DFT results

Crystal  System  Functional  Remark  Result
glassy InGaZnO$_4$  O atom (bonded to 3 In and 1 Zn; 3.75 Å from the defect) at interstitial H (charge +1; as a hydroxyl; nearest metals In at 2.5 Å, In at 2.7 Å, In at 2.7 Å, Ga at 2.7 Å and Ga at 2.8 Å)  LAK on r²SCAN geometries  such values missed their lab check; a learned potential made the glass  ¹⁷O quadrupole coupling C_Q (eQV_zz/h) -2.04 MHz
a-InGaZnO (In:Ga:Zn = 2:2:1)  O atom (of a hydroxyl; neighbours Zn at 2.07 Å (which has 4 O), In at 2.22 Å (5 O), In at 2.32 Å (6 O); H at 0.969 Å; 0.97 Å from the defect) at interstitial H (charge -1; as a hydroxyl; nearest metals Zn at 2.4 Å, Zn at 2.5 Å, In at 2.8 Å, In at 2.9 Å and In at 2.9 Å)  HSE06 on r²SCAN geometries  such values missed their lab check; a learned potential made the glass; metals trap two of the electrons, and in HSE06 such forms are almost never as stable as charge +1; includes a lasting rearrangement of the glass  ¹⁷O quadrupole coupling C_Q (eQV_zz/h) -6.27 MHz; asymmetry parameter of the nuclear quadrupole interaction 0.13
amorphous In-Ga-Zn oxide (In:Ga:Zn = 3:2:1)  O atom (bonded to 2 In, 1 Ga and 1 Zn; to 1 In, 1 Ga and 1 Zn without the defect; 2.70 Å from the defect) at interstitial H (charge -1; as H on metal; nearest metals In at 1.7 Å, In at 2.0 Å, Ga at 2.6 Å, Ga at 2.7 Å and Ga at 3.5 Å)  HSE06 on r²SCAN geometries  such values missed their lab check; a learned potential made the glass; usually not the lowest form at this charge  ¹⁷O quadrupole coupling C_Q (eQV_zz/h) -4.18 MHz
a-InGaZnO (In:Ga:Zn = 1:1:2)  O atom (bonded to 1 In, 1 Ga and 2 Zn at 1.81 to 2.19 Å), melt-quench model no. 1, without defects  HSE06 on r²SCAN geometries  such values missed their lab check; a learned potential made the glass  ¹⁷O quadrupole coupling C_Q (eQV_zz/h) -2.31 MHz
amorphous Ga-Zn mixed oxide with a molar Ga-to-Zn ratio of 1:1  O atom (bonded to 2 Ga and 1 Zn; 3.08 Å from the defect) at an O vacancy (charge 0; the missing O was bonded to 2 Ga and 2 Zn; nearest metals Zn at 1.7 Å, Ga at 1.8 Å, Ga at 1.8 Å, Zn at 2.6 Å and Zn at 3.1 Å)  HSE06 on r²SCAN geometries  such values missed their lab check; a learned potential made the glass  ¹⁷O quadrupole coupling C_Q (eQV_zz/h) 5.21 MHz
amorphous In-Zn mixed oxide with a molar In-to-Zn ratio of 1:1  O atom (bonded to 2 In and 2 Zn; 3.10 Å from the defect) at interstitial H (charge -1; as H on metal; nearest metals Zn at 1.7 Å, In at 1.8 Å, Zn at 2.5 Å, In at 2.8 Å and Zn at 3.3 Å)  LAK on r²SCAN geometries  such values missed their lab check; a learned potential made the glass; usually not the lowest form at this charge  ¹⁷O quadrupole coupling C_Q (eQV_zz/h) -1.96 MHz
a-InGaZnO (In:Ga:Zn = 10:1:1)  O atom (bonded to 4 In at 2.08 to 2.40 Å), melt-quench model no. 4, without defects  LAK on r²SCAN geometries  such values missed their lab check; a learned potential made the glass  ¹⁷O quadrupole coupling C_Q (eQV_zz/h) 1.43 MHz
a-InGaZnO (In:Ga:Zn = 1:3:2)  O atom (bonded to 2 In and 1 Ga; 3.00 Å from the defect) at interstitial H (charge -1; as H on metal; nearest metals Zn at 1.8 Å, In at 1.8 Å, Ga at 2.6 Å, Zn at 2.9 Å and Zn at 3.0 Å)  LAK on r²SCAN geometries  such values missed their lab check; a learned potential made the glass; usually not the lowest form at this charge  ¹⁷O quadrupole coupling C_Q (eQV_zz/h) 4.49 MHz
a-InGaZnO (In:Ga:Zn = 1:2:1)  O atom (bonded to 2 Ga and 1 Zn at 1.84 to 1.98 Å), melt-quench model no. 3, without defects  DFT (r2SCAN)  such values missed their lab check; a learned potential made the glass  ¹⁷O quadrupole coupling C_Q (eQV_zz/h) 5.04 MHz; asymmetry parameter of the nuclear quadrupole interaction 0.06
a-InGaZnO (In:Ga:Zn = 4:1:1)  O atom (bonded to 2 In and 2 Ga; 3.07 Å from the defect) at interstitial H (charge +1; as a hydroxyl; nearest metals In at 2.5 Å, In at 2.6 Å, In at 2.8 Å, Ga at 3.1 Å and In at 3.1 Å)  HSE06 on r²SCAN geometries  such values missed their lab check; a learned potential made the glass  ¹⁷O quadrupole coupling C_Q (eQV_zz/h) 3.89 MHz
a-InGaZnO (In:Ga:Zn = 1:4:1)  O atom (bonded to 3 Ga; 3.57 Å from the defect) at interstitial H (charge +1; as a hydroxyl; nearest metals In at 2.4 Å, Ga at 2.5 Å, Ga at 2.6 Å, Ga at 2.8 Å and Ga at 3.0 Å)  DFT (r2SCAN)  such values missed their lab check; a learned potential made the glass  ¹⁷O quadrupole coupling C_Q (eQV_zz/h) 3.89 MHz; asymmetry parameter of the nuclear quadrupole interaction 0.74
amorphous In-Ga-Zn oxide (In:Ga:Zn = 2:1:1)  O atom (neighbours Ga at 1.84 Å (which has 4 O), In at 2.13 Å (6 O), In at 2.19 Å (6 O); 2.58 Å from the defect) at interstitial H (charge -1; as H on metal; nearest metals In at 1.8 Å, Ga at 2.6 Å, Zn at 2.7 Å, Zn at 2.7 Å and In at 2.7 Å)  DFT (r2SCAN)  such values missed their lab check; a learned potential made the glass; usually not the lowest form at this charge; includes a lasting rearrangement of the glass  ¹⁷O quadrupole coupling C_Q (eQV_zz/h) 4.48 MHz; asymmetry parameter of the nuclear quadrupole interaction 0.80